Computed values

r2SCAN+rVV10 predicts that a wurtzite-type Ga0.67Sc0.33N(0001) capacitor with N-terminated ZrN(111) electrodes at zero bias (thickness: 8 cation planes, alloy ordering: zigzag chains of the minority cation, electrodes: B1 ZrN strained to the film, model: abrupt, single-domain, interface: the one P points to) (remark: not checked against measurements; an electrode reconstructed) has an areal number density of film Ga to electrode Zr contacts of 21.1 per nm², a shortest distance from a film gallium atom to an electrode zirconium atom of 3.49 Å, a mean separation of film Ga and electrode Zr atoms in contact across the interface of 3.50 Å, an areal number density of film Sc to electrode Zr contacts of 10.6 per nm², a shortest distance from a film scandium atom to an electrode zirconium atom of 3.60 Å and a mean separation of film Sc and electrode Zr atoms in contact across the interface of 3.61 Å.